At the r2SCAN with a full core hole level, an O atom (neighbours Zn at 1.99 Å (which has 4 O), Zn at 1.99 Å (4 O), Ga at 2.05 Å (5 O), In at 2.10 Å (5 O)) in amorphous multicomponent oxide with In, Ga and Zn cations in a mole ratio of 5:1:3 (pristine structure from quench run 3, 1 eV line broadening, absolute energy scale set by the measured peak of ZnO) (remark: such values missed their lab check; a learned potential made the glass) shows an oxygen K-edge XAS onset (0.25 Mb cross-section threshold) of 531.96 eV, an O K-edge absorption centroid position in the 528–548 eV window of 538.76 eV, an O K-edge XAS peak position (1st of 3 peaks) of 534.1 eV, an energy of the 2nd of 3 peaks in the O K-edge XANES of 538.1 eV and an energy of the 3rd of 3 peaks in the O K-edge XAS spectrum of 543.7 eV.
According to LAK with a full core hole on r2SCAN geometries, an O atom (neighbours Zn at 1.92 Å (which has 4 O), In at 2.09 Å (4 O), In at 2.45 Å (6 O), In at 2.48 Å (5 O); 2.73 Å from the defect) at an O vacancy (charge +2; the missing O was bonded to 2 In and 1 Zn; nearest metals In at 2.2 Å, Zn at 2.3 Å, In at 2.4 Å, Ga at 3.2 Å and In at 3.5 Å) in a-InGaZnO4 at a low density of 4.75 g/cm³ (broadening of 1 eV, energy axis shifted so the ZnO peak matches experiment) (remark: such values missed their lab check; a learned potential made the glass; includes a lasting rearrangement of the glass) has an oxygen K-edge XAS onset (0.25 Mb cross-section threshold) of 529.71 eV, an O K-edge absorption centroid position in the 528–548 eV window of 538.02 eV, an O K-edge XAS peak position (1st of 4 peaks) of 530.1 eV, an energy of the 2nd of 4 peaks in the O K-edge XANES of 532.5 eV, an energy of the 3rd of 4 peaks in the O K-edge XAS spectrum of 538.7 eV and an O K-edge XANES peak energy (peak 4 of 4) of 542.4 eV.
According to r2SCAN with a full core hole, an O atom (neighbours In at 2.02 Å (which has 5 O), In at 2.19 Å (6 O), In at 2.20 Å (7 O); 2.93 Å from the defect) at an O vacancy (charge +2; the missing O was bonded to 1 In and 3 Zn; nearest metals Zn at 1.8 Å, Zn at 2.4 Å, Zn at 2.5 Å, Zn at 2.9 Å and In at 3.2 Å) in amorphous multicomponent oxide with In, Ga and Zn cations in a mole ratio of 5:1:6 (broadening of 1 eV, energy axis shifted so the ZnO peak matches experiment) (remark: such values missed their lab check; a learned potential made the glass) has an oxygen K-edge XAS onset (0.25 Mb cross-section threshold) of 530.46 eV, an O K-edge absorption centroid position in the 528–548 eV window of 538.43 eV, an O K-edge XAS peak position (1st of 3 peaks) of 532.7 eV, an energy of the 2nd of 3 peaks in the O K-edge XANES of 538.0 eV and an energy of the 3rd of 3 peaks in the O K-edge XAS spectrum of 545.2 eV.
At the r2SCAN with a full core hole level, the mean spectrum of 8 random O atoms in amorphous multicomponent oxide with In, Ga and Zn cations in a mole ratio of 2:2:1 (pristine structure from quench run 2, 1 eV line broadening, absolute energy scale set by the measured peak of ZnO) (remark: such values missed their lab check; a learned potential made the glass) shows an oxygen K-edge XAS onset (0.25 Mb cross-section threshold) of 531.74 eV, an O K-edge absorption centroid position in the 528–548 eV window of 538.35 eV, an O K-edge XAS peak position (1st of 2 peaks) of 533.9 eV and an energy of the 2nd of 2 peaks in the O K-edge XANES of 535.7 eV.